DFT results

amorphous In-Ga-Zn oxide (In:Ga:Zn = 2:3:1), O atom (bonded to 3 Ga; 3.32 Å from the defect) at an O vacancy holding one H (charge -1; as H on metal; the missing O was bonded to 1 In, 2 Ga and 1 Zn; nearest metals Zn at 1.6 Å, Ga at 2.0 Å, Ga at 2.1 Å, In at 2.5 Å and Ga at 2.9 Å) | HSE06 on r2SCAN geometries (remark: such values missed their lab check; a learned potential made the glass; it may ionize in a larger cell; metals trap two of the electrons, and in HSE06 such forms are almost never as stable as charge +1) | ¹⁷O quadrupole coupling constant (C_Q) 5.50 MHz
amorphous InZnO_x (In/Zn = 1/3), O atom (bonded to 1 In and 3 Zn; 2.98 Å from the defect) at interstitial H (charge -1; as a hydroxyl; nearest metals Zn at 2.4 Å, Zn at 2.4 Å, Zn at 2.7 Å, Zn at 2.8 Å and Zn at 2.9 Å) | r²SCAN (remark: such values missed their lab check; a learned potential made the glass; it may ionize in a larger cell; metals trap two of the electrons, and in HSE06 such forms are almost never as stable as charge +1; includes a lasting rearrangement of the glass) | ¹⁷O quadrupole coupling constant (C_Q) -2.60 MHz | ηQ 0.31
amorphous GaZnO_x (Ga/Zn = 1/2), O atom (bonded to 1 Ga and 3 Zn; 2.68 Å from the defect) at an O vacancy (charge 0; the missing O was bonded to 1 Ga and 3 Zn; nearest metals Zn at 1.4 Å, Ga at 1.7 Å, Zn at 2.5 Å, Zn at 2.7 Å and Zn at 2.8 Å) | LAK on r2SCAN geometries (remark: such values missed their lab check; a learned potential made the glass) | ¹⁷O quadrupole coupling constant (C_Q) -1.22 MHz
amorphous GaZnO_x (Ga/Zn = 1/1), O atom (bonded to 2 Ga and 1 Zn at 1.87 to 1.95 Å), quenched, defect-free, sample ID 8 | r2SCAN with semicore states (remark: such values missed their lab check; a learned potential made the glass) | ¹⁷O quadrupole coupling constant (C_Q) 5.70 MHz